Within rev-vdW-DF2, CH-covered Si-terminated PtSi(011) (cell axes b < a < c) (A = 1.58 nm²) (remark: not checked against measurements) is found to have an E_f per adsorbate at 0.6 nm⁻² (average, referenced to CH4(g) and H2(g)) of 2.04 eV.